Simulation summary

[SevenNet-l3i5 (machine-learned potential)] tetragonal iron copper phosphide FeCuP [#129]: volume = 12.3 Å³ per atom
[r2SCAN+SOC] trigonal In2AlNAs2 [#156]: volume = 21.8 Å³ per atom
[PET-MAD-S 1.6 (machine-learned potential)] rhombohedral magnesium cadmium zinc telluride MgCd2Zn2Te5 [#160]: volume = 32.1 Å³ per atom
[DFT-r2SCAN] rhombohedral InAl3As2Sb2 [#160], (0001) in-plane biaxial strain of +3%: volume = 28.8 Å³ per atom